Computed values

r2SCAN predicts that a neutral As-site vacancy (VAs) in Cs2AgAs [Cmcm, no. 63] (relative to the pure elements, supercell of 32 atoms) (remark: doubtful) has a defect formation enthalpy ΔH_f of 3.2 eV. HSE06 predicts that substitutional Sb on the Mg site (SbMg) (12-fold site) in magnesium heptaboride [C2/m, no. 12] (1/8 substitution) has a calculated E_gap (HOMO-LUMO) of 0.000 eV. r2SCAN+rVV10 predicts that Pt substituting for Rh in RhTaO4 [P2/c] (1 in 4) has a substitution energy of 2.1 eV. SOGGA gives the (0 1 0) Zr3Ti2N5 surface [Immm, no. 71] (8.9-Å-thick slab) a workfunction of 2.3 eV. HSE06 predicts that a neutral Te-site vacancy (VTe) (site 4 of 5) in MgCd5STe5 [P3m1, no. 156] (relative to the pure elements, supercell of 36 atoms) (remark: doubtful: it includes the strain energy of another functional's geometry) has a defect formation enthalpy ΔH_f of 3.0 eV. OFR2 gives Hf4RhIn [P4/mmm, no. 123] (remark: doubtful: it includes the strain energy of another functional's geometry) an E_f of -0.4 eV/atom. PET-MAD-S 1.6 (machine-learned potential) gives the (1 1 0) HfPdCu surface [I4mm, no. 107] (11.9-Å-thick slab) a surface energy of 1.7 J/m^2. LDA predicts that the (1 0 0) Ca4Sb2N surface [I4/mmm, no. 139] (11.8-Å-thick slab) (remark: doubtful: it includes the strain energy of another functional's geometry) has a surface energy of 0.8 J/m^2.